Calculated properties

rev-vdW-DF2 predicts that NH2 adsorbed on Mo(110) with a precoverage of 12.5 NH nm⁻² (lateral cell area: 1.12 nm²) has a shortest N-Mo distance (adsorbate N, surface Mo) of 2.16 Å and a longest N–H bond in the adsorbed species of 1.03 Å. rev-vdW-DF2 predicts that SiF3N(CH3)2 adsorbed on Mo/Si-terminated tetragonal MoSi2(110) has a shortest N-Mo distance (adsorbate N, surface Mo) of 2.61 Å, an internal C-N bond length of the adsorbate of 1.50 Å, an internal N-Si bond length of the adsorbate of 1.75 Å and a longest Si–F bond in the adsorbed species of 1.59 Å. rev-vdW-DF2 predicts that NH3 adsorbed on Si-terminated Mo5Si3(110) has a shortest N-Mo distance (adsorbate N, surface Mo) of 2.31 Å and an internal N-H bond length of the adsorbate of 1.03 Å.